DFT results

An O atom (bonded to 2 In and 2 Ga; 3.98 Å from the defect) at interstitial H (charge -1; as a hydroxyl; nearest metals Ga at 2.4 Å, Ga at 2.4 Å, Zn at 2.5 Å, In at 3.1 Å and In at 3.2 Å) in amorphous InGaZnO4 (cooled at 3 K/ps) was studied in r2SCAN (remark: such values missed their lab check; a learned potential made the glass; metals trap two of the electrons, and in HSE06 such forms are almost never as stable as charge +1; includes a lasting rearrangement of the glass), where its NQCC C_Q for ¹⁷O equals -2.28 MHz and its EFG asymmetry parameter η equals 0.57.
An O atom (bonded to 1 In, 1 Ga and 2 Zn; 1.85 Å from the defect) at interstitial H (charge -1; as a hydroxyl; nearest metals Zn at 2.4 Å, Zn at 2.4 Å, Zn at 2.6 Å, Zn at 2.7 Å and In at 2.7 Å) in amorphous In-Ga-Zn-O (In:Ga:Zn = 1:3:6) was studied in LAK on r²SCAN geometries (remark: such values missed their lab check; a learned potential made the glass; it may ionize in a larger cell; metals trap two of the electrons, and in HSE06 such forms are almost never as stable as charge +1), where its NQCC C_Q for ¹⁷O equals -2.52 MHz.
An O atom (bonded to 3 In and 1 Ga; 2.91 Å from the defect) at an O vacancy holding one H (charge +1; as H on metal; the missing O was bonded to 1 In and 2 Ga; nearest metals Ga at 1.8 Å, Ga at 2.2 Å, In at 2.3 Å, In at 3.2 Å and Ga at 3.2 Å) in amorphous oxide of In and Ga in the atomic ratio 3:1 was studied in LAK on r²SCAN geometries (remark: such values missed their lab check; a learned potential made the glass), where its NQCC C_Q for ¹⁷O equals -1.64 MHz.
An O atom (bonded to 1 In and 3 Zn; 2.77 Å from the defect) at an O vacancy (charge 0; the missing O was bonded to 3 In and 1 Zn; nearest metals In at 2.0 Å, In at 2.0 Å, In at 2.7 Å, Zn at 2.7 Å and Zn at 2.9 Å) in amorphous oxide of In and Zn in the atomic ratio 1:3 was studied in HSE06 on r²SCAN geometries (remark: such values missed their lab check; a learned potential made the glass; it may ionize in a larger cell), where its NQCC C_Q for ¹⁷O equals 3.12 MHz.